First-principles data

r2SCAN+rVV10 gives HfCl4 adsorbed on a free monolayer of MoS2 (coverage 0.72 per nm², intact) a shortest nonbonded distance from adsorbate Hf to surface S of 3.90 Å and a largest change in Hf-Cl bond length on adsorption of 0.004 Å.